Computed values

crystal  symmetry  case  method  remark  result
CaZn2Bi2  P-3m1  -  r2SCAN  doubtful: the cell is unstable against strain in DFT  elastic constant C11 81.43 GPa; elastic constant C12 30.86 GPa; elastic constant C13 24.01 GPa; elastic constant C33 71.31 GPa; elastic constant C44 0.05 GPa
UNi5Si3  P4/mmm  -  r2SCAN  doubtful  elastic constant C11 286.3 GPa; elastic constant C12 61.76 GPa; elastic constant C13 133.4 GPa; elastic constant C33 260.9 GPa; elastic constant C44 95.12 GPa
Mn3CoSn4  P4/mmm  -  MACE-MPA-0 (machine-learned potential)  doubtful: it relaxed to a cell whose proportions differ from the given one's by over 8%  elastic constant C11 63.39 GPa; elastic constant C12 43.59 GPa; elastic constant C13 49.86 GPa; elastic constant C33 87.83 GPa; elastic constant C44 0.52 GPa
Nb2MoN3  I4/mmm  -  PET-OMat-S (machine-learned potential)  -  elastic constant C11 345.7 GPa; elastic constant C12 329.9 GPa; elastic constant C13 161.5 GPa; elastic constant C33 336.7 GPa; elastic constant C44 -0.61 GPa
Fe7Al  Fm-3m  -  PET-OMat-S (machine-learned potential)  -  elastic constant C11 85.58 GPa; elastic constant C12 136.3 GPa; elastic constant C44 75.82 GPa
VNi  Pm-3m  -  PET-OMat-S (machine-learned potential)  doubtful: the cell is unstable against strain in DFT  elastic constant C11 156.4 GPa; elastic constant C12 193.6 GPa; elastic constant C44 67.00 GPa
Pb2CdHgSe4  I-42m  -  LDA  doubtful: the cell is unstable against strain in DFT  elastic constant C11 49.36 GPa; elastic constant C12 44.31 GPa; elastic constant C13 45.45 GPa; elastic constant C33 58.14 GPa; elastic constant C44 -35.86 GPa
HfCd  P4/nmm  on the lattice of HfAg  SevenNet-l3i5 (machine-learned potential)  -  elastic constant C11 137.7 GPa; elastic constant C12 139.4 GPa; elastic constant C13 147.5 GPa; elastic constant C33 169.0 GPa; elastic constant C44 67.58 GPa
Sn3C6Si5  R3m  -  PET-MAD-S 1.6 (machine-learned potential)  -  elastic constant C11 159.1 GPa; elastic constant C12 91.45 GPa; elastic constant C13 27.43 GPa; elastic constant C33 125.4 GPa; elastic constant C44 -120.2 GPa
HfZrTi2V2Ru2  P-4m2  -  SevenNet-l3i5 (machine-learned potential)  not the ground state  elastic constant C11 171.1 GPa; elastic constant C12 177.9 GPa; elastic constant C13 141.7 GPa; elastic constant C33 203.9 GPa; elastic constant C44 -7.26 GPa
Rb3MnH6  Fm-3m  -  r2SCAN  doubtful  elastic constant C11 49.33 GPa
CBrN  I4mm  -  SevenNet-0+D3(BJ) (machine-learned potential)  -  elastic constant C11 3.00 GPa; elastic constant C12 6.09 GPa; elastic constant C13 -2.61 GPa; elastic constant C33 100.2 GPa; elastic constant C44 -2.07 GPa